Computed values

formula  symmetry  system  functional  remark  top zone-centre optical mode [cm^-1]
IrAgCuAl  No. 216  -  PET-OMat-S (machine-learned potential)  without LO-TO splitting  268
SiSSe  C2/m  -4.5% biaxial strain in the (001) plane, other dimensions held  r²SCAN+D3(BJ)  without LO-TO splitting  600
Mg3Te2Cl2  No. 199  -  PBE0-1/3+SOC  without LO-TO splitting  342
AgAuS  P21/m  +1% biaxial strain in the (100) plane  SevenNet-l3i5+D3(BJ) (machine-learned potential)  without LO-TO splitting  321
Ni3In2Se2 shandite  -  (11-20)-plane biaxial strain: -2.25%  GGA-PBEsol  without LO-TO splitting  349
Zr2Te3SeCl4  Cm  +3% shear strain between [100] and [010]  r²SCAN  without LO-TO splitting  280
KAgF6  No. 166  pressure: 6 GPa  r²SCAN+D4  without LO-TO splitting  656
CsCaLaI6  No. 149  -  GGA-PBEsol  without LO-TO splitting  186